Computed values

We ran PBEsol + Boltzmann transport with a constant mean free path on rutile-type tantalum dioxide (geometry optimized at the r²SCAN level) (remark: the same calculation in r2SCAN missed its lab check; the lattice has imaginary phonons at 295 K in one or more functionals; so anisotropic that a polycrystal's value can lie far from the mean) and found that its apparent carrier density from the size of the mean Hall coefficient at 295 K is 3.75 ×10²² cm⁻³ and its Hall mobility at 295 K per nm of mean free path is 1.46 cm²/(V s). We ran r2SCAN+SOC + Boltzmann transport with a constant mean free path on CsCl-type LaMg (geometry optimized at the r²SCAN level) (remark: the same calculation in r2SCAN missed its lab check) and found that its apparent carrier density from the size of the mean Hall coefficient at 295 K is 5.29 ×10²² cm⁻³ and its Hall mobility at 295 K per nm of mean free path is 0.731 cm²/(V s). We ran r2SCAN + Boltzmann transport with a constant mean free path on Ag1 Li2 Sn1 (Fm-3m, #225) (geometry optimized at the r²SCAN level) (remark: this method missed its lab check; the lattice has imaginary phonons at 295 K in one or more functionals) and found that its apparent carrier density from the size of the mean Hall coefficient at 295 K is 9.03 ×10²² cm⁻³ and its Hall mobility at 295 K per nm of mean free path is 0.659 cm²/(V s). We ran r2SCAN+SOC + Boltzmann transport with a constant mean free path on Ca1 Cu2 Ge2 (I4/mmm, #139) (geometry optimized at the r²SCAN level) (remark: the same calculation in r2SCAN missed its lab check) and found that its apparent carrier density from the size of the mean Hall coefficient at 295 K is 6.25 ×10²² cm⁻³ and its Hall mobility at 295 K per nm of mean free path is 0.798 cm²/(V s). We ran LAK + Boltzmann transport with a constant mean free path on La3 N6 V2 (I4/mmm, #139) (geometry optimized at the r²SCAN level) (remark: the same calculation in r2SCAN missed its lab check; so anisotropic that a polycrystal's value can lie far from the mean) and found that its apparent carrier density from the size of the mean Hall coefficient at 295 K is 0.398 ×10²² cm⁻³ and its Hall mobility at 295 K per nm of mean free path is 4.83 cm²/(V s). We ran HSE06 + Boltzmann transport with a constant mean free path on hcp sodium (geometry optimized at the r²SCAN level) (remark: the same calculation in r2SCAN missed its lab check) and found that its apparent carrier density from the size of the mean Hall coefficient at 295 K is 2.65 ×10²² cm⁻³ and its Hall mobility at 295 K per nm of mean free path is 1.65 cm²/(V s). We ran r2SCAN + Boltzmann transport with a constant mean free path on B2 Os1 Sc1 (Pnma, #62) (r2SCAN cell and atomic positions, with c > a > b) (remark: this method missed its lab check; the bands' parts of the mean Hall coefficient nearly cancel, so unequal scattering could change even its sign) and found that its apparent carrier density from the size of the mean Hall coefficient at 295 K is 2.19 ×10²² cm⁻³ and its Hall mobility at 295 K per nm of mean free path is 0.948 cm²/(V s). When Be1 Ti1 (Pm-3m, #221) (geometry optimized at the r²SCAN level) is calculated with PBEsol + Boltzmann transport with a constant mean free path (remark: the same calculation in r2SCAN missed its lab check), the apparent carrier density from the size of the mean Hall coefficient at 295 K is 0.375 ×10²² cm⁻³ and the Hall mobility at 295 K per nm of mean free path is 5.07 cm²/(V s). When Ge2 Ni1 Y1 (Cmcm, #63) (geometry optimized at the r²SCAN level, axis convention a < c < b) is calculated with r2SCAN + Boltzmann transport with a constant mean free path (remark: this method missed its lab check), the apparent carrier density from the size of the mean Hall coefficient at 295 K is 2.57 ×10²² cm⁻³ and the Hall mobility at 295 K per nm of mean free path is 1.64 cm²/(V s). When Ba5Sn3 (I4/mcm) (r2SCAN structure) is calculated with r2SCAN + Boltzmann transport with a constant mean free path (remark: this method missed its lab check; its Fermi surface is small, so slight doping could change this greatly; the bands' parts of the mean Hall coefficient nearly cancel, so unequal scattering could change even its sign; so anisotropic that a polycrystal's value can lie far from the mean), the apparent carrier density from the size of the mean Hall coefficient at 295 K is 0.309 ×10²² cm⁻³ and the Hall mobility at 295 K per nm of mean free path is 1.09 cm²/(V s). When B2 Ir3 Lu1 (P6/mmm, #191) (geometry optimized at the r²SCAN level) is calculated with HSE06 + Boltzmann transport with a constant mean free path (remark: the same calculation in r2SCAN missed its lab check; the mean Hall coefficient's sign depends on the scattering that is assumed; so anisotropic that a polycrystal's value can lie far from the mean), the apparent carrier density from the size of the mean Hall coefficient at 295 K is 7.50 ×10²² cm⁻³ and the Hall mobility at 295 K per nm of mean free path is 0.440 cm²/(V s). We ran LAK + Boltzmann transport with a constant mean free path on Hf3 Sb1 (I-4, #82) (geometry optimized at the r²SCAN level) (remark: the same calculation in r2SCAN missed its lab check; so anisotropic that a polycrystal's value can lie far from the mean) and found that its apparent carrier density from the size of the mean Hall coefficient at 295 K is 0.782 ×10²² cm⁻³ and its Hall mobility at 295 K per nm of mean free path is 1.77 cm²/(V s). We ran r2SCAN+SOC + Boltzmann transport with a constant mean free path on Au1 Li1 Mg1 Sn1 (F-43m, #216) (geometry optimized at the r²SCAN level) (remark: the same calculation in r2SCAN missed its lab check; the lattice has imaginary phonons at 295 K in one or more functionals) and found that its apparent carrier density from the size of the mean Hall coefficient at 295 K is 29.4 ×10²² cm⁻³ and its Hall mobility at 295 K per nm of mean free path is 0.0619 cm²/(V s). We ran HSE06 + Boltzmann transport with a constant mean free path on CaCu5-type YCu5 (geometry optimized at the r²SCAN level) (remark: the same calculation in r2SCAN missed its lab check; so anisotropic that a polycrystal's value can lie far from the mean) and found that its apparent carrier density from the size of the mean Hall coefficient at 295 K is 3.40 ×10²² cm⁻³ and its Hall mobility at 295 K per nm of mean free path is 1.89 cm²/(V s). When B6 Ni12 Y1 (R-3m, #166) (geometry optimized at the r²SCAN level) is calculated with PBEsol + Boltzmann transport with a constant mean free path (remark: the same calculation in r2SCAN missed its lab check), the apparent carrier density from the size of the mean Hall coefficient at 295 K is 20.3 ×10²² cm⁻³ and the Hall mobility at 295 K per nm of mean free path is 0.225 cm²/(V s). We ran r2SCAN+SOC + Boltzmann transport with a constant mean free path on CaNiIn4 (Cmcm) (r2SCAN structure, axes a < c < b) (remark: the same calculation in r2SCAN missed its lab check) and found that its apparent carrier density from the size of the mean Hall coefficient at 295 K is 3.32 ×10²² cm⁻³ and its Hall mobility at 295 K per nm of mean free path is 1.15 cm²/(V s).